First-principles data

When ZrTaWSi6 (No. 3) is calculated with PET-OMAD-S (machine-learned potential), the shear modulus (Hill average) is 117.8 GPa, the Young's modulus (Hill average) is 286.9 GPa, the Poisson's ratio (Hill average) is 0.217, the longitudinal speed of sound in a polycrystal is 6.408 km/s, the transverse speed of sound in a polycrystal is 3.852 km/s and the elastic Debye temperature is 520.1 K.
When BiIn (P4/mmm) is calculated with PET-OMAD-S (machine-learned potential), the shear modulus (Hill average) is 8.30 GPa, the Young's modulus (Hill average) is 23.50 GPa, the Poisson's ratio (Hill average) is 0.416, the longitudinal speed of sound in a polycrystal is 2.468 km/s, the transverse speed of sound in a polycrystal is 0.936 km/s and the elastic Debye temperature is 103.7 K. Experiment gives BiIn (B10 tetragonal, P4/nmm) a Debye temperature of 140 K (calorimetric, low-temperature limit).
We ran Tersoff (force field) on SiGe (No. 156) and found that its shear modulus (Hill average) is 55.87 GPa, its Young's modulus (Hill average) is 137.8 GPa, its elastic constant C11 is 165.8 GPa, its elastic constant C12 is 53.19 GPa, its elastic constant C13 is 40.31 GPa and its elastic constant C33 is 176.7 GPa.
When CdZn3Sn2O8 (No. 44) is calculated with MACE-MPA-0 (machine-learned potential), the shear modulus (Hill average) is 46.87 GPa and the Young's modulus (Hill average) is 126.0 GPa.
When Ta5CrC3Si3 (No. 8) is calculated with SevenNet-0 (machine-learned potential), the shear modulus (Hill average) is 62.81 GPa and the Young's modulus (Hill average) is 171.6 GPa.
We ran PET-OMat-S (machine-learned potential) on TiTaCN (P3m1) and found that its shear modulus (Hill average) is 122.1 GPa, its Young's modulus (Hill average) is 316.3 GPa, its elastic constant C11 is 459.6 GPa, its elastic constant C12 is 144.0 GPa, its elastic constant C13 is 114.1 GPa and its elastic constant C33 is 672.7 GPa.
When B2 nickel monosilicide is calculated with MACE-MPA-0 (machine-learned potential), the shear modulus (Hill average) is 16.25 GPa, the Young's modulus (Hill average) is 47.23 GPa, the energy relative to the P213 structure is 175.4 meV/atom and the Poisson's ratio (Hill average) is 0.453. As measured, NiSi (Pnma) has a Young's modulus of 132 GPa (average in polycrystalline thin film).
We ran rigid-ion Morse (force field) on Zn2SnSiO6 (No. 146) and found that its shear modulus (Hill average) is 67.81 GPa, its Young's modulus (Hill average) is 178.1 GPa, its elastic constant C11 is 325.7 GPa, its elastic constant C12 is 140.6 GPa, its elastic constant C13 is 67.87 GPa and its elastic constant C33 is 255.9 GPa.